Within GGA-PBEsol, RbPbAs (space group P63mc) is found to have a lowest optical-branch frequency at the BZ center (negative for an imaginary mode) of 25.81 cm⁻¹.
Within PBEsol+DMFT, Ba3NiO4 (space group R-3c) (+1% strain applied along the [0001] axis) is found to have a largest persistent d-electron local moment in the paramagnet of 1.886 μB and a maximum instantaneous local moment of a d shell of 1.930 μB.
Within LDA, Te2O3F2 (space group P-1) is found to have a computed electronic band gap of 3.31 eV.
IrSiP (space group Pmn21) (+0.75% (010) biaxial strain) was studied in r²SCAN, where its maximum first-shell bond length around silicon equals 2.465 Å and its lattice strain Δd/d0 of the (010) planes equals -0.480 %.
MoSe3 (molybdenum triselenide) (space group Imma) was studied in WC, where its density of states within about 0.2 eV of the Fermi energy equals 0.658 states/eV per atom.
MgSiN2 (magnesium silicon nitride) (space group Cm) was studied in TPSS (remark: doubtful), where its effective mass of electrons equals 0.49 m_e.
Within r²SCAN+rVV10, Ni2Ag2In5Bi (space group P3m1) is found to have a formation energy per atom of 0.00 eV/atom.
ZrOsCoGa (space group F-43m) (on the lattice of ZrFeCoGa) was studied in LDA, where its density of states within about 0.2 eV of the Fermi energy equals 0.214 states/eV per atom, its average electron speed at the Fermi level equals 2.936 10⁵ m/s and its maximum local spin moment equals 0.000 μB.
MnAsSiO (space group Pmma) was studied in r²SCAN (remark: not the ground state; doubtful: it relaxed to a cell whose proportions differ from the given one's by over 8%), where its cell volume per atom equals 14.9 A^3/atom.
Sr4Bi3SbO14 (space group C2/m) was studied in SevenNet-l3i5 (machine-learned potential), where its bulk elastic modulus equals 102 GPa.
Within HSEsol, Nb2CoAl4 (space group Cm) (magnetic moments reversed on every other (110) plane) is found to have a magnetization M of 0.00 μ_B/atom.
chalcopyrite magnesium germanium arsenide (+2.4% biaxial strain parallel to (100), zero out-of-plane strain) was studied in TASK, where its hole effective mass (harmonic mean over directions) equals 0.254 m_e.
Within EV93, Na2AlH5 (space group P4/mmm) (+1.2% (110) biaxial strain) is found to have a hole effective mass (harmonic mean over directions) of 1.122 m_e and a 50th-percentile optical transition energy of 7.581 eV.
HfTa2VO8 (space group C222) (P = 12 GPa) was studied in HSE, where its computed electronic band gap equals 0.00 eV.
Within r²SCAN, Ti3TaAl2N2 (space group P-3m1) (-0.5% strain applied along the [11-20] axis) is found to have a density of states within about 0.4 eV of the Fermi energy of 0.366 states/eV per atom, a strain energy Es of 0.346 meV atom⁻¹ and a uniaxial tensile stress (negative in compression) of -1.548 GPa.
MnGeSe4 (space group C2/m) (magnetic moments reversed on every other (110) plane) was studied in rVV10, where its magnetization M equals 0.00 μ_B/atom.